Calculated properties

RuZrN2 (space group R-3m); PBEsol; calculated direct band gap: 0.657 eV
hexagonal sodium antimonide, at 4 GPa; HSE06@PBE; calculated direct band gap: 1.476 eV [measured: Na3Sb (hexagonal, Na3As type, P63/mmc): band gap 1.1 eV (n-type)]